Calculated properties

Calculations on Rb2Ge2Se5 in C2/c with r²SCAN+rVV10 yield an enthalpy of formation of -0.8 eV/atom.
With r²SCAN, we obtain for TiMoN2 in P63/mmc an enthalpy of formation of -1.0 eV/atom.